{"formula": "Fe₃Pd", "sg": "#129", "xc": "r2SCAN meta-GGA", "calculated density [g/cc]": 8.87, "energy relative to competing phases [meV per atom]": 25, "E_coh per atom [eV atom⁻¹]": 4.57, "DOS at EF [per eV per atom]": 0.69}